{"formula": "cubic silicon carbide", "sg": "F-43m, cubic", "case": "C-site N at the (111) ISF, defect charge of +1", "xc": "r²SCAN (VASP)", "remark": "not checked against measurements; uncertain by about 0.01 eV from the potential step across the fault", "dopant segregation energy at the site closest to the fault plane, taken from the side of the polar fault with the lower dopant energy, negative values meaning segregation is favored [eV]": 0.175, "dopant segregation energy at the most favorable site near the fault, taken from the side of the polar fault with the lower dopant energy, negative values meaning segregation is favored [eV]": 0.003}